Calculations on the (100) surface of Ge3 La1 Ni1 (I4mm) (t_film = 6.6 Å) with HSE06 (remark: doubtful: it includes the strain energy of another functional's geometry) yield a surface energy of 0.91 J/m2.